Simulation summary

Al2O3 on Ge(001), O atom (bonded to 2 Al at 1.88 to 1.93 Å and 1 Ge at 1.89 Å; 3.4 Å from the defect's centre; 1.2 Å into the amorphous Al2O3 from the interface) at a Ge dangling bond (backed by three Ge) with N in place of the Ge (charge 0; 1.1 Å into the Ge from the interface) in a stack
functional: r²SCAN ΔSCF on HSE06 geometries
remark: atoms' shifts narrowly missed their lab check; one small model of the interface
O 1s CLS vs. the same atom with the defect absent: -0.16 eV

a-Ga-Zn-O (cation ratio Ga:Zn = 2:1), O atom (neighbours Ga at 1.93 Å (which has 5 O), Zn at 1.97 Å (4 O), Ga at 1.98 Å (4 O), Zn at 2.08 Å (4 O); 2.44 Å from the defect) at interstitial H (charge -1; as H on metal; nearest metals Zn at 1.7 Å, Ga at 1.7 Å, Ga at 2.8 Å, Ga at 3.0 Å and Ga at 3.4 Å)
functional: LAK ΔSCF on r²SCAN geometries
remark: not checked against measurements; a learned potential made the glass; usually not the lowest form at this charge; without the cell's charged background, about 0.2 eV higher per unit of positive charge
ΔBE(O 1s) relative to the O mean in the defect-free film: -0.19 eV

a-In-Zn-O (cation ratio In:Zn = 5:1), O atom (neighbours In at 2.08 Å (which has 6 O), In at 2.09 Å (5 O), In at 2.17 Å (5 O); 2.35 Å from the defect) at interstitial H (charge -1; as H on metal; nearest metals Zn at 1.7 Å, In at 1.9 Å, In at 2.3 Å, In at 3.1 Å and In at 3.4 Å)
functional: LAK ΔSCF on r²SCAN geometries
remark: not checked against measurements; a learned potential made the glass; usually not the lowest form at this charge; without the cell's charged background, about 0.2 eV higher per unit of positive charge
ΔBE(O 1s) relative to the O mean in the defect-free film: -0.48 eV

Si(001)/SiO2/HfO2 stack, O atom (bonded to 3 Hf at 2.09 to 2.17 Å; 4.8 Å from the defect's centre; 3.3 Å into the amorphous HfO2 from the SiO2/HfO2 interface nearest the channel's upper face) at an O vacancy (charge 0; 2.7 Å into the amorphous HfO2 from the SiO2/HfO2 interface nearest the channel's upper face) in a stack
functional: r²SCAN ΔSCF on HSE06 geometries
remark: atoms' shifts narrowly missed their lab check; one small model of the interface
O 1s CLS vs. the same atom with the defect absent: -0.03 eV

amorphous Ga-Zn oxide (Ga:Zn = 1:2), O atom (of a hydroxyl; neighbours Zn at 1.88 Å (which has 4 O), Zn at 1.90 Å (3 O); H at 0.973 Å; 0.97 Å from the defect) at interstitial H (charge -1; as a hydroxyl; nearest metals Zn at 2.4 Å, Zn at 2.4 Å, Ga at 2.5 Å, Zn at 2.9 Å and Zn at 3.1 Å)
functional: r²SCAN ΔSCF
remark: a learned potential made the glass; metals trap two of the electrons, and in HSE06 such forms are almost never as stable as charge +1; includes a lasting rearrangement of the glass; without the cell's charged background, about 0.2 eV higher per unit of positive charge
ΔBE(O 1s) relative to the O mean in the defect-free film: 0.68 eV

p(2×1)-O/Mo(110) (0.5 ML, threefold hollow), O atom (in C3H7O; bonded to C, and to 3 Mo of the surface) of reacted Ti(OiPr)4 (split into C9H21O3Ti (on Mo and O) and C3H7O (on Mo)), coverage = 0.55/nm2
functional: PBEsol ΔSCF on r²SCAN+rVV10 geometries
remark: not checked against measurements; other products may be lower
core-level O 1s binding-energy shift (relative to O bonded to C and Ti in gaseous Ti(OiPr)4, after adding the adsorbate-free surface's work function): 0.76 eV

amorphous InGaZnO_x (In/Ga/Zn molar ratio 3/1/1), O atom (of a hydroxyl; neighbours Zn at 1.98 Å (which has 4 O), In at 2.10 Å (5 O); H at 0.973 Å; 0.97 Å from the defect) at interstitial H (charge +1; as a hydroxyl; nearest metals Zn at 2.4 Å, In at 2.6 Å, In at 2.7 Å, In at 2.8 Å and In at 3.4 Å)
functional: LAK ΔSCF on r²SCAN geometries
remark: a learned potential made the glass; without the cell's charged background, about 0.2 eV higher per unit of positive charge
ΔBE(O 1s) relative to the O mean in the defect-free film: 1.70 eV

a-In-Ga-O (cation ratio In:Ga = 2:1), O atom (of a hydroxyl; neighbours Ga at 1.95 Å (which has 4 O), In at 2.33 Å (6 O), In at 2.34 Å (6 O); H at 0.978 Å; 0.98 Å from the defect) at an O vacancy holding two H (charge +2; as one H on metal and a hydroxyl; the missing O was bonded to 4 In; nearest metals In at 2.1 Å, In at 2.2 Å, In at 2.5 Å, In at 2.6 Å and Ga at 3.6 Å)
functional: HSE06 ΔSCF on r²SCAN geometries
remark: a learned potential made the glass; without the cell's charged background, about 0.2 eV higher per unit of positive charge
ΔBE(O 1s) relative to the O mean in the defect-free film: 1.91 eV